a-SiO2, one He atom, closest guest–host pair He···O at 2.66 Å, in one cell's bottleneck, bounded by a ring of 9 Si plus 9 O and centred 2.63 Å from the nearest atom of the glass without the guest / r²SCAN on r²SCAN+rVV10 geometries (remark: not checked against measurements; a learned potential made the glass) / E_a for permeation (highest transition state on the easiest route through the glass vs. the free gas): 0.05 eV / activation energy for diffusion, from the most stable site to the top of the easiest path through the glass: 0.05 eV
F-doped silicon oxide (SiOF) with 7 at.% F (amorphous Si36F8O68 model), one H2O molecule, closest guest–host pair H···O at 2.30 Å, in one cell's bottleneck, bounded by a ring of 11 Si plus 11 O and centred 1.96 Å from the nearest atom of the glass without the guest / r²SCAN on r²SCAN+rVV10 geometries (remark: not checked against measurements; the glass is a bond-switching model) / E_a for permeation (highest transition state on the easiest route through the glass vs. the free gas): 0.11 eV / activation energy for diffusion, from the most stable site to the top of the easiest path through the glass: 0.44 eV